Simulation summary

When Sc2GeSb2S8 (C2/m) is calculated with HSE06+D3, the computed least direct gap is 0.92 eV, the computed band gap with spin-orbit coupling is 0.88 eV, the density is 3.64 g/cm³ and the energy above competing phases is 104 meV/atom.
When orthorhombic GaCuCs₄Te₄ (Pban) is calculated with hybrid DFT (HSE06), the computed least direct gap is 2.38 eV.
When cubic InScRb₂F₆ (Fm3̄m) is calculated with hybrid DFT (HSE06), the computed least direct gap is 4.77 eV.
We ran HSE06+D3 on orthorhombic SrSbS₂F (Pnma) and found that its computed least direct gap is 0.73 eV, its density is 4.70 g/cm³ and its energy above competing phases is 7 meV/atom.